Computed values

* orthorhombic AlN3ScY (No. 38): DFT-PBEsol theoretical VBM–CBM gap 0.30 eV
* tetragonal AgCuTi2 (No. 99), under biaxial strain of +0.75% in the (001) plane: DFT-PBE lattice parameter a 3.219 Å, c lattice constant 6.142 Å, crystal density 6.969 g/cm3, average nearest-neighbor distance 2.709 Å, min. Ti–1NN distance 2.654 Å, longest center-to-vertex distance in the Ti coordination polyhedron 3.272 Å
* Ti4Ge3C (P-43m): DFT-PBEsol volume per atom 20.2 A^3/atom
* BeCd2HgS4 (Pmm2): DFT-PBEsol crystal density 5.365 g/cm3, average nearest-neighbor distance 2.318 Å, lattice parameter a 3.893 Å, b-axis length 7.891 Å, c lattice constant 5.670 Å, average distance from the S site to its first coordination shell 2.375 Å
* tetragonal Ge5Sn (No. 119), +0.75% uniaxial strain parallel to [001]: DFT (LDA) density of states N(E) averaged over approximately EF ± 0.2 eV 0.049 states/eV per atom, strain energy 0.321 meV/atom, uniaxial stress σ (positive in tension) 0.580 GPa
* tetragonal ordered Hf0.25Zr0.5Ti0.25S2 (No. 121): MACE-MPA-0 (machine-learned potential) lowest optical-branch frequency at the BZ center (negative for an imaginary mode) -36.17 1/cm
* trigonal ordered Na0.5Li2.5P (No. 156): DFT (LDA) electron effective mass 0.35 m_e
* trigonal F2NNa4P (No. 156): PET-MAD-S 1.6 (machine-learned potential) heat of formation -1.43 eV atom⁻¹
* rhombohedral AgCrS2 (No. 160): DFT-r2SCAN (remark: without LO-TO splitting) highest phonon wavenumber at q = 0 (without LO–TO splitting) 385 1/cm
* trigonal AlGaInSb3 (No. 156): PET-MAD-S 1.6+D3(BJ) (machine-learned potential) bulk modulus B 48 GPa
* tetragonal CaFe2S4 (No. 141), under an applied pressure of 6 GPa: PET-OMat-S (machine-learned potential) volume per atom 16.4 A^3/atom
* orthorhombic ordered Ga1.5Al0.5NAs (No. 35), under biaxial strain of -1% in the (001) plane: DFT-PBEsol lattice parameter a 7.042 Å, b-axis length 7.117 Å, c lattice constant 5.136 Å, crystal density 5.342 g/cm3, average nearest-neighbor distance 2.094 Å, min. N–1NN distance 1.950 Å